[SevenNet-l3i5 (machine-learned potential)] rhombohedral lead zinc selenide PbZnSe2 (R-3m), (0001) in-plane biaxial strain of -2.4%: atomic volume = 23.6 A^3/atom
[GGA-PBEsol] tetragonal lead bismuth vanadium oxide Pb2BiVO6 (P4/mmm), pressurized to 6 GPa (remark: not the ground state; doubtful): density of states at the Fermi energy = 0.221 states/eV per atom
[revTPSS] hexagonal Ru-Ag-Ni compound Ru6AgNi (P-6m2), in the unit cell of Co6AgNi: density of states N(E) averaged over approximately EF ± 0.2 eV = 1.188 states/eV per atom
[GW (G0W0 from PBE)] tetragonal KLiH2Se2 (P-4m2): calculated minimum vertical band gap = 4.324 eV
[PET-MAD-S 1.6 (machine-learned potential)] tetragonal Zr-Ta-Pt-Zn compound ZrTaPtZn (P4mm): ΔEf = -0.37 eV per atom
[PET-OMat-S (machine-learned potential)] GeP, two-dimensional (2D) nanosheet, strained -1.2% along both in-plane axes: E_strain = 2.630 meV/atom, mean in-plane stress (σxx + σyy)/2 (negative in compression) = -1.144 N/m
[RPBE] monoclinic iron nickel oxide FeNiO2 (C2/m): largest local magnetic moment (spin contribution) = 3.451 μB
[GGA-PBEsol] rhombohedral Ni3ISn2N (R3m): atomic volume = 17.0 A^3/atom
[HSE06@PBE] monoclinic Rb6ClBr5 (C2/m), (100) in-plane biaxial strain of +1%: calculated bandgap = 5.22 eV
[GGA-PBE] orthorhombic titanium tungsten oxide TiWO5 (Pmc21) (remark: doubtful): hole effective mass (harmonic mean over directions) = 1.747 m_0
[PET-MAD-S 1.6+D3(BJ) (machine-learned potential)] YSc2N3 (P-3m1) (remark: without LO-TO splitting): highest-frequency Γ mode without LO–TO splitting = 645 cm-1
[revPBE] trigonal Ta5MoC3N3 (P3m1), uniaxial strain ∥ [11-20]: +2%, transverse dimensions constant: density of states N(E) averaged over approximately EF ± 0.4 eV = 0.365 states/eV per atom
[MACE-MPA-0 (machine-learned potential)] Ca2TiNbO6 (P4/mmm) (remark: without LO-TO splitting): highest-frequency Γ mode without LO–TO splitting = 611 cm-1
[GLLB-SC] monoclinic SnGeSiN4 (Cm), (001) in-plane biaxial strain of +0.5%: calculated bandgap = 2.30 eV
[GGA-PBEsol] monoclinic cadmium mercury sulfide CdHg2S3 (Cm), (100) in-plane biaxial strain of -1%: distance from sulfur to the furthest atom in its first coordination sphere = 2.544 angstrom, strain component in the direction normal to (100) = 0.965 %
[HSE06@PBE] monoclinic HfSiO4 (P2): calculated bandgap = 6.48 eV [measured: HfSiO4 (amorphous): band gap = 6.0 eV]
[HSE06 hybrid DFT] rhombohedral lanthanum yttrium oxide LaYO3 (R-3c): calculated minimum vertical band gap = 5.800 eV
[SevenNet-0 (machine-learned potential)] tetragonal strontium scandium tantalum oxide Sr2ScTaO6 (P4/mmm): elastic modulus C44 = 62.81 GPa, Poisson's ratio νH in the Hill approximation = 0.267, longitudinal wave speed cL in a polycrystal = 6.550 km/s, transverse acoustic velocity vT in polycrystalline form = 3.692 km/s, Debye temperature (elastic) = 511.5 K
[MS2] monoclinic Ir2Ni2GeSi3 (Pm): atomic volume = 13.5 A^3/atom
[GGA-PBE] rhombohedral manganese aluminum titanium oxide MnAl2TiO6 (R3): net spin moment = 0.50 Bohr magnetons per atom
[rSCAN] hexagonal tungsten molybdenum sulfide WMoS4 (P-6m2) (remark: doubtful: it includes the strain energy of another functional's geometry): ΔEf = -0.98 eV per atom
[DFT-LDA] rhombohedral ruthenium cobalt silicide RuCoSi4 (R-3m): density of states N(E) averaged over approximately EF ± 0.2 eV = 0.358 states/eV per atom
[MACE-MPA-0+D3(BJ) (machine-learned potential)] tetragonal cadmium tin oxide CdSnO2 (P4mm): atomic volume = 16.1 A^3/atom
[GGA-PBEsol] monoclinic lithium tantalum niobium oxide Li2TaNbO6 (C2), (100) in-plane biaxial strain of -1%: atomic volume = 11.7 A^3/atom